{"formula": "(100) WFePt₂ surface", "sg": "I4/mmm, tetragonal", "case": "7.5 Å film", "xc": "MS-B86bl", "remark": "doubtful: it includes the strain energy of another functional's geometry", "surface energy per unit area [J/m²]": 2.68}
{"formula": "(010) NiYb surface", "sg": "Pnma, orthorhombic", "case": "11.7 Å film", "xc": "PET-OMat-S (machine-learned potential)", "surface energy per unit area [J/m²]": 1.30}